DFT results

Compound, Space group, Functional, Real part of the dielectric function at 633 nm, Imaginary part of the dielectric constant at a wavelength of 633 nm
DyOsB₂, "Pnma, no. 62", DFT-r2SCAN, 9.0, 19
Sc₅CuIn₃, "P6₃/mcm, no. 193", DFT-r2SCAN, -5.0, 11
ScWRh₆, "P4/mmm, no. 123", DFT-r2SCAN, -4.2, 47
Zr₅In₃, "Cmmm, no. 65", DFT-r2SCAN, 0.88, 18
Sc₃Pd₂Ga₄, "C2/m, no. 12", DFT-r2SCAN, -2.5, 17
YMgHg₂, "Fm-3m, no. 225", DFT-r2SCAN, -11, 22
TiSn2, Fddd, DFT-r2SCAN, 0.61, 20
SrCu₂As₂, "P4/nmm, no. 129", DFT-r2SCAN, 3.1, 3.8
Ga₅Al₂, "P4/mbm, no. 127", DFT-r2SCAN, -54, 22
RhCu3Ga3, P63/m, DFT-r2SCAN, -2.9, 16
YAg₄Au, "F-43m, no. 216", DFT-r2SCAN, -4.2, 16
Zr₃TiRu₄, "Pmmm, no. 47", DFT-r2SCAN, 8.9, 26
La₂RhAuC, "P4/mmm, no. 123", DFT-r2SCAN, 0.65, 17
Sr₂Rh₂Br, "P6₃/mmc, no. 194", r2SCAN+rVV10, 5.3, 9.7
Sr3Au3Sn2, Cmcm, DFT-r2SCAN, -0.84, 16
PdIn₆Ge₂, "P-62m, no. 189", DFT-r2SCAN, -27, 30